Compound, Symmetry, Theory, Remark, Formation energy [eV per atom], experiment
NbN, Fm-3m, r2SCAN meta-GGA, -, -1.11, NbN (phase not stated): formation enthalpy -56.2 kcal/mol (298 K)
WTeO6, P4cc, DFT (PBEsol), -, -1.53, -
LaYAlGaO6, R3, DFT (PBEsol), doubtful: it includes the strain energy of another functional's geometry, -3.05, -
WMn, R-3m, DFT (PBEsol), not the ground state, 0.38, -